## Mg₂Ge₃O₈ in P6₃mc
HSE results
calculated bandgap energy: 4.8 eV

## ThMn₂Ge₂ in I4/mmm
r²SCAN results
maximum local magnetic moment: 3.61 μB
saturation magnetization: 0.00 T
magnitude of the spin polarization at the Fermi level: 0.00 %
E(lowest non-FM order) − E(FM): -134 meV per magnetic atom
experiment: ThMn2Ge2 (phase not stated): ordered moment 1.8 μB (for Mn, 80 K, approximate, common to the compound series, neutron diffraction)